Computed values

formula  space group  method  V/N [Å3/atom]
hexagonal Ni₂YZn₃  P6/mmm, No. 191  LDA  14.3